Simulation summary

Compound; Space group; Method; Result
rutile molybdenum(IV) oxide; -; r²SCAN+U; "Mo 4d partial density of states at the Fermi level per eV per Mo atom 0.17; O 2p partial density of states at the Fermi level per eV per O atom 0.053"
Rb2CaHf3O8; R3m; DFT-r2SCAN; "mh (∥ ab) 2.6 m_0; hole effective mass along the c axis 10 m_0"